Calculated properties

Formula & Symmetry & Theory & Result \\
\hline
SrSbS2I & P21/m & r²SCAN+rVV10 & mean Bader atomic volume of strontium 20.1 Å^3; mean Bader atomic volume of antimony 27.5 Å^3; mean Bader atomic volume of sulfur 30.3 Å^3; mean Bader atomic volume of iodine 55.2 Å^3 \\
trigonal MgPd3In2 & P-3m1 & DFT (r2SCAN) & mean Bader atomic volume of magnesium 5.7 Å^3; mean Bader atomic volume of palladium 20.7 Å^3; mean Bader atomic volume of indium 16.9 Å^3 \\
orthorhombic La3Mg2Pd3In & Amm2 & DFT (r2SCAN) & mean Bader atomic volume of lanthanum 24.1 Å^3; mean Bader atomic volume of magnesium 9.4 Å^3; mean Bader atomic volume of palladium 33.4 Å^3; mean Bader atomic volume of indium 26.3 Å^3 \\
ZnNiGe2O6 & P21/c & r²SCAN+U & mean Bader atomic volume of zinc 9.4 Å^3; mean Bader atomic volume of nickel 8.9 Å^3; mean Bader atomic volume of germanium 7.8 Å^3; mean Bader atomic volume of oxygen 13.3 Å^3 \\
orthorhombic Y3InS6 & Pnnm & DFT (r2SCAN) & mean Bader atomic volume of yttrium 14.4 Å^3; mean Bader atomic volume of indium 14.7 Å^3; mean Bader atomic volume of sulfur 26.0 Å^3 \\
tetragonal Zr4Ag3 & I4/mmm & DFT (r2SCAN) & mean Bader atomic volume of zirconium 18.8 Å^3; mean Bader atomic volume of silver 22.1 Å^3 \\
triclinic BaGeO3 & P-1 & DFT (r2SCAN) & mean Bader atomic volume of barium 26.2 Å^3; mean Bader atomic volume of germanium 8.6 Å^3; mean Bader atomic volume of oxygen 18.5 Å^3 \\
tetragonal HfTa2Mo3 & P4/mmm & DFT (r2SCAN) & mean Bader atomic volume of hafnium 14.6 Å^3; mean Bader atomic volume of tantalum 15.7 Å^3; mean Bader atomic volume of molybdenum 18.9 Å^3 \\
orthorhombic Cs2PdBi2 & Cmcm & r²SCAN+rVV10 & mean Bader atomic volume of cesium 40.4 Å^3; mean Bader atomic volume of palladium 24.9 Å^3; mean Bader atomic volume of bismuth 46.8 Å^3 \\
monoclinic Hf3Ni2Rh2As4 & Pm & DFT (r2SCAN) & mean Bader atomic volume of hafnium 13.3 Å^3; mean Bader atomic volume of nickel 12.8 Å^3; mean Bader atomic volume of rhodium 18.3 Å^3; mean Bader atomic volume of arsenic 19.9 Å^3 \\
monoclinic Ag2Au2Zn3 & C2/m & DFT (r2SCAN) & mean Bader atomic volume of silver 16.5 Å^3; mean Bader atomic volume of gold 20.6 Å^3; mean Bader atomic volume of zinc 12.5 Å^3 \\
orthorhombic HfTa2B4 & Immm & DFT (r2SCAN) & mean Bader atomic volume of hafnium 11.0 Å^3; mean Bader atomic volume of tantalum 13.1 Å^3; mean Bader atomic volume of boron 9.3 Å^3 \\
hexagonal Sc3Zr3PdTe2 & P-62m & DFT (r2SCAN) & mean Bader atomic volume of scandium 13.6 Å^3; mean Bader atomic volume of zirconium 20.7 Å^3; mean Bader atomic volume of palladium 28.8 Å^3; mean Bader atomic volume of tellurium 34.2 Å^3 \\
tetragonal K3PaSe8 & I-42m & r²SCAN+rVV10 & mean Bader atomic volume of potassium 22.3 Å^3; mean Bader atomic volume of protactinium 19.3 Å^3; mean Bader atomic volume of selenium 35.6 Å^3 \\
tetragonal V2Pd9Al & P4/mmm & DFT (r2SCAN) & mean Bader atomic volume of vanadium 10.1 Å^3; mean Bader atomic volume of palladium 16.3 Å^3; mean Bader atomic volume of aluminum 7.6 Å^3 \\
inverse perovskite Nd3InN & - & DFT (r2SCAN) & mean Bader atomic volume of neodymium 22.9 Å^3; mean Bader atomic volume of indium 43.1 Å^3; mean Bader atomic volume of nitrogen 15.2 Å^3 \\